DFT results

| Formula | Symmetry | Theory | Remark | Theoretical energy gap [eV] |
|---|---|---|---|---|
| V6GaSi | Pm-3 | r2SCAN | - | 0.0 |
| HoScO$_2$Br$_2$ | Pmmn | HSE06 | 4f levels left out | 4.4 |
| K$_2$NiCl$_6$ | R$\bar{3}$m | HSE06 | - | 1.7 |
| scheelite-type NaTcO$_4$ | - | HSE06 | - | 4.2 |
| Li$_{17}$PO$_7$ | I4mm | HSE06 | - | 2.8 |
| Ba$_2$TaBN$_4$ | I$\bar{4}$ | HSE06 | - | 2.5 |
| Mo$_2$O$_5$ | C2/c | r2SCAN+U | - | 0.8 |
| KCuCl$_3$ | Pnma | r2SCAN | - | 0.5 |
| Rb$_3$Mg$_4$Sb$_5$O$_{18}$ | P321 | r2SCAN+rVV10 | - | 3.2 |
| LiCuO | P4$_2$/ncm | r2SCAN+rVV10 | - | 1.6 |
| CaB$_2$O$_4$ | I$\bar{4}$ | HSE06 | - | 8.7 |
| Sb$_4$Te$_3$ | R$\bar{3}$m | HSE06 | - | 0.0 |